Computed values

Q: What does binary-encounter-Bethe (BEB) theory on Hartree-Fock orbitals with an ωB97M-V threshold give for gaseous SF3Br (name: bromotrifluorosulfur) (remark: not checked against measurements)?
A: The electron-impact ionization rate constant (Maxwellian EEDF, T<sub>e</sub> = 2 eV) is 9.5e-17 m³/s, the electron-impact ionization rate constant (Maxwellian EEDF, T<sub>e</sub> = 3 eV) is 9.7e-16 m³/s, the electron-impact ionization rate constant (Maxwellian EEDF, T<sub>e</sub> = 5 eV) is 7.7e-15 m³/s and the electron-impact ionization rate constant (Maxwellian EEDF, T<sub>e</sub> = 10 eV) is 4.7e-14 m³/s.

Task: estimate the r2SCAN+rVV10 result for the reaction La-O + NH3 → La-NH2 + H-O of one molecule with one La-O bond in LaAlO<sub>3</sub> in the amorphous state (at one 2.33 Å bond picked as typical, with the attacked La bonded to 7 O, and the leaving O to 1 Al and 2 La at angles of 98° and 131° to the bond, at the transition state) (remark: a learned potential made the glass; other bonds change too).
Answer: ν<sub>imag</sub> (rest of the glass frozen) 325 cm^-1, internuclear distance r between the attacked lanthanum and the leaving oxygen 2.65 Å, distance between the attacked La and the N of the molecule 2.66 Å, distance d(N–H) between the molecule's N and the H being transferred 1.30 Å and O(leaving)–H(transferred) distance 1.16 Å